First-principles data

Calculations on a (100)-oriented Ag3AsSe4 surface (Pmn21) (film thickness 15.9 Å) with HSE06 yield an EA of 4.04 eV.
Calculations on GeTiV (Pnma) with LDA yield an average DOS within approximately ±0.4 eV of the Fermi level of 0.699 states/eV per atom.
With r2SCAN, we obtain for a (11-20)-oriented CrRbSe2 surface (P-3m1) (film thickness 5.7 Å) a surface formation energy of 0.52 J/m².
Calculations on a (100)-oriented GaGeMn surface (I4/mmm) (film thickness 7.8 Å) with HSE06 yield a workfunction of 4.30 eV.
With r2SCAN+SOC, we obtain for a neutral Pt vacancy defect in Cu3Au-type MgPt3 (simulation box of 32 atoms) an average DOS within approximately ±0.4 eV of the Fermi level of 0.741 states/eV per atom.
Calculations on a neutral Rh vacancy defect in Ge2RhYZn (I-4m2) (simulation box of 25 atoms) with PBEsol yield an average DOS within approximately ±0.4 eV of the Fermi level of 0.392 states/eV per atom.
Calculations on Al5CdCo6Si3 (P31m) (pair in the far arrangement) with BLYP yield an average DOS within approximately ±0.4 eV of the Fermi level of 0.614 states/eV per atom.
Calculations on Co3TaTi2 (P4/mmm) with PBEsol yield a K_0 of 216 GPa.
Calculations on NPSr2Zn (P21/m) with PET-OMAD-S (machine-learned potential) yield an atomic volume of 21.1 Å³/atom.
Calculations on PdSrZn (Pnma) with PET-OMat-S (machine-learned potential) yield a K_0 of 51 GPa.
Calculations on Co4FeNi12Pt (P-1) with r2SCAN yield a heat of formation of -0.03 eV atom⁻¹.
With HSE06, we obtain for La3SnO (R-3m) an average DOS within approximately ±0.4 eV of the Fermi level of 0.740 states/eV per atom.
Calculations on the (100) surface of V3Mo4 (I4/mmm) (6.1 Å film) with HSE06 yield an average DOS within approximately ±0.2 eV of the Fermi level of 0.794 states/eV per atom.
With PBEsol+DMFT, we obtain for Ba3NiO4 (R-3c) a max. long-lived d moment (PM state) of 1.884 Bohr magnetons and a max. instantaneous d moment of 1.928 Bohr magnetons.
Calculations on a neutral Ni vacancy defect in Nb3Ni (Pm-3n) (simulation box of 32 atoms) with r2SCAN yield an average displacement of first-nearest-neighbor atoms away from the defect site of 0.004 Å and a maximum change in position of a host atom of 0.027 Å.
With r2SCAN+D3(BJ), we obtain for a (010)-oriented BeCdSe2 surface (Pmc21) (film thickness 20.9 Å) a surface formation energy of 0.59 J/m².
Calculations on neutral interstitial N in OSc3Zn (P63/m) (simulation box of 30 atoms) with HISS yield an average DOS within approximately ±0.4 eV of the Fermi level of 0.562 states/eV per atom.
With PBEsol, we obtain for the (100) surface of InAl4As3Sb2 (C2) (14.1 Å film) an ionization energy of 5.00 eV.
With HSE06, we obtain for P replacing S (5-fold site) in CsLiMgS2 (C2/m) (1 in every 12 substituted) a computed widest band gap in the vicinity of the Fermi level of 1.792 eV, a computed E_LUMO − E_HOMO of 1.622 eV, a total spin moment per cell of 1 Bohr magnetons and a max. atomic spin moment m_s of 0.506 Bohr magnetons.
Calculations on Ti replacing Al (site 9 of 9) in ordered In0.1Al0.9Sb (P1) (1 in every 18 substituted) with HSE06 yield a computed widest band gap in the vicinity of the Fermi level of 1.274 eV, a computed E_LUMO − E_HOMO of 1.274 eV, a total spin moment per cell of 1 Bohr magnetons and a max. atomic spin moment m_s of 0.973 Bohr magnetons.
Calculations on a (010)-oriented Mo6NbTaTi surface (Fmm2) (film thickness 13.3 Å) with r2SCAN yield a workfunction of 4.61 eV.
With r2SCAN, we obtain for a (110)-oriented AlCu4Sc5 surface (P4/mmm) (film thickness 9.1 Å) a workfunction of 3.66 eV.
Calculations on a (11-20)-oriented Ge4Pd2Pt surface (R-3m) (film thickness 3.9 Å) with PBEsol yield a surface formation energy of 1.00 J/m².
With HISS, we obtain for a (100)-oriented CoNi4Pt4 surface (I4/mmm) (film thickness 11.9 Å) a computed bandgap energy of 0.00 eV.